Compound  Symmetry  Method  Remark  Result
Ca6AlN5  P63/mcm  r²SCAN  without LO-TO splitting  top zone-centre optical mode 789 cm⁻¹
O₁₉Sc₂Zr₈  P4̄m2  r²SCAN  -  ΔH_f -3.69 eV/atom